DFT results

According to rev-vdW-DF2, a two-dimensional (2D) nanosheet of SnPS3 in R-3 (2 layers thick) has an ionization potential of 5.90 eV.
According to r²SCAN, Rh substituting for Zn in orthorhombic ZnSiN2 in Pna21 (1 in 8) has a substitution energy of 3.51 eV.
At the HSE level, a neutral H interstitial in UAsS in P4/nmm (24-atom cell, from the pure elements) (remark: doubtful: it includes the strain energy of another functional's geometry) shows a defect formation energy of 0.92 eV.
At the HSE level, the (010) surface of AgZnGaSe3 in Cm (6.0 Å film) shows a theoretical smallest direct gap of 2.520 eV.
At the HSE level, the (110) facet of lutetium pyrogermanate in C2/m (10.7-Å-thick slab) shows an electron affinity of 2.62 eV.
According to HISS, the (100) facet of Ga2Nb2Hf in P4/mbm (10.5-Å-thick slab) has a work function of 4.00 eV.
At the MS1 level, the (001) facet of PdScY in Pnma (4.2-Å-thick slab) shows a density of states within about 0.2 eV of the Fermi level of 0.701 states/eV per atom.
According to r²SCAN, Co7CrTa4 in P2/m (long dopant–dopant distance) (remark: doubtful: it includes the strain energy of another functional's geometry) has an interaction energy of the pair (negative for attraction) of 0.100 eV.
At the HSE level, a neutral Al vacancy (V_Al) (next to 4 Al, 4 Ni and 4 Ti) in Al5Ni2TaTi2 in P4/mbm (40-atom host supercell) shows a density of states within about 0.4 eV of the Fermi level of 0.434 states/eV per atom.
At the GGA-PBEsol level, a neutral interstitial Cu atom (Cu_i) in CrLaF6 in Fm-3m (32-atom host supercell) (remark: doubtful: two programs disagree under PBEsol) shows a net spin moment of the cell of 11 μB.
According to r²SCAN, Ga3MnCa3Ge2 in P-62m has a net moment of 0.41 μB per atom.
According to PBEsol+DMFT, a Fe atom occupying a Ru lattice site (Fe_Ru) in Co3Ir3Ru in P6_3/m (1/4 substitution) has a largest lasting moment of a d shell in the paramagnet of 2.019 μB and a largest instantaneous moment of a d shell of 2.498 μB.
At the HSE level, Ga substituting for Ge in Zn2GeO4 in R-3 (1 in 6) shows a theoretical widest gap near the Fermi level of 3.208 eV, a theoretical gap between filled and empty levels of 0.421 eV, a net spin moment of the cell of 1 μB and a largest spin moment on one atom of 0.605 μB. When undoped Zn2GeO4 (R-3) is measured, the band gap is 4.68 eV.
According to r²SCAN, Y8RuCu2 in C2/m has a lattice constant a of 17.32 Å, a lattice constant b of 5.143 Å, a lattice constant c of 6.692 Å, a density of 5.497 g/cm³, a mean distance to the nearest neighbour of 2.785 Å and a β of the conventional cell of 107.8 °.
According to r2SCAN+SOC, the (100) surface of Y6SiTe3S2 in C2/m (10.0 Å film) has a density of states within about 0.2 eV of the Fermi level of 0.623 states/eV per atom.
According to GGA-PBEsol, a (11-20)-oriented film of CuMgAs (ca. 8 Å thick, in the ordered crystal's own setting, outermost Mg sites occupied by Zn) has a mean distance to the nearest neighbour of 2.461 Å, a height between the outermost atoms of 6.837 Å and a distance from a replaced site to the nearest atom of the rest of the film of 2.492 Å.
At the SevenNet-0+D3(BJ) (machine-learned potential) level, Sn2PtS6 in C2/m shows a bulk modulus of 34 GPa.
At the N12 level, HfGe in Fm-3m shows a density of states within about 0.4 eV of the Fermi level of 0.274 states/eV per atom.
According to SCAN, BiSc4Te2Se in I4/mmm has a density of states within about 0.4 eV of the Fermi level of 0.626 states/eV per atom.
At the LDA level, the (101) facet of GaRuSr in P4/nmm (15.1-Å-thick slab) shows a work function of 3.95 eV.
At the HSE06+D3 level, BiSb3S2Te4 in Pm shows a volume of 31.1 Å³ per atom.
According to HSE06+D3, a sheet of Tl2O2ClBr in Pmm2 (2 layers) has a theoretical smallest direct gap of 1.840 eV.
At the GGA-PBEsol level, Pd substituting for In in rock-salt InAs in Fm-3m (1 in 16) shows a density of states within about 0.4 eV of the Fermi level of 0.506 states/eV per atom.
At the HSEsol level, the (11-20) facet of LaRbSe2 in R-3m (17.6-Å-thick slab) (remark: doubtful: it includes the strain energy of another functional's geometry) shows a surface energy of 0.59 J/m².